- C2H8AsNO6 (space group P21/c): r2SCAN+rVV10 As 4p orbital occupancy per atom 1.2, normalized first moment of the occupied As 4p projected density of states about the VBM -4.71 eV, O 2p orbital occupancy per atom 4.9, normalized first moment of the occupied O 2p projected density of states about the VBM -2.70 eV, N 2p orbital occupancy per atom 3.9, normalized first moment of the occupied N 2p projected density of states about the VBM -6.60 eV